Calculated properties

* gaseous 2-C4F8, name: (E)-octafluoro-2-butene: ωB97M-V//ωB97X-D3(BJ) energy of the relaxed cation relative to the cation at the neutral geometry -0.67 eV
* gaseous As(tBu), name: (tert-butyl)arsenic: ωB97M-V//ωB97X-D3(BJ) energy change on relaxation and rearrangement of the cation after vertical ionization -0.59 eV, ΔE for anion relaxation from the neutral equilibrium structure -0.05 eV
* gaseous Y(vinyl)Cl2, name: dichloro(vinyl)yttrium: ωB97M-V//ωB97X-D3(BJ) energy change on relaxation and rearrangement of the cation after vertical ionization -1.21 eV, ΔE for anion relaxation from the neutral equilibrium structure -0.26 eV
* gaseous TeH(tBu), name: (tert-butyl)hydridotellurium: ωB97M-V//ωB97X-D3(BJ) energy of the relaxed cation relative to the cation at the neutral geometry -0.05 eV
* gaseous PtCl4, name: platinum tetrachloride: ωB97M-V//ωB97X-D3(BJ) (remark: a ground state's spin is unsure) energy change on relaxation and rearrangement of the cation after vertical ionization -0.55 eV
* gaseous MoOF2, name: difluorooxomolybdenum: ωB97M-V//ωB97X-D3(BJ) energy of the relaxed cation relative to the cation at the neutral geometry -0.53 eV, ΔE for anion relaxation from the neutral equilibrium structure -0.10 eV
* gaseous SnMe2I2, name: diiododimethyltin: ωB97M-V//ωB97X-D3(BJ) energy change on relaxation and rearrangement of the cation after vertical ionization -0.72 eV
* gaseous RhCp(NMe3), name: (cyclopentadienyl)(trimethylamine)rhodium: ωB97M-V//ωB97X-D3(BJ) energy of the relaxed cation relative to the cation at the neutral geometry -0.33 eV
* gaseous CF3CH2OCF2CHF2, name: 1,1,2,2-tetrafluoroethyl 2,2,2-trifluoroethyl ether: ωB97M-V//ωB97X-D3(BJ) energy of the relaxed cation relative to the cation at the neutral geometry -1.37 eV
* gaseous InClI2, name: chlorodiiodoindium: ωB97M-V//ωB97X-D3(BJ) energy of the relaxed cation relative to the cation at the neutral geometry -0.56 eV, ΔE for anion relaxation from the neutral equilibrium structure -1.27 eV
* gaseous SnCl3(acac), name: (acetylacetonato)trichlorotin: ωB97M-V//ωB97X-D3(BJ) energy of the relaxed cation relative to the cation at the neutral geometry -0.64 eV, ΔE for anion relaxation from the neutral equilibrium structure -1.11 eV
* gaseous PCl2(NEtMe), name: dichloro(ethylmethylamino)phosphine: ωB97M-V//ωB97X-D3(BJ) (remark: the ion is at best metastable) energy of the relaxed cation relative to the cation at the neutral geometry -0.70 eV